* clean AlN(10-10), surface N atom (bonded to 3 Al, and to Hf of the adsorbate; level with the adsorbate-free surface's top heavy atom) beside intact adsorbed Hf(NMe2)4, adsorbed at an areal density of 0.59/nm²: r2SCAN+rVV10 (remark: partly dissociated, with a bond stretched by over 18%) shortest bond length N-Al 1.86 Å, longest bond length N-Al 1.89 Å, bond length N-Hf (to the adsorbate) 2.24 Å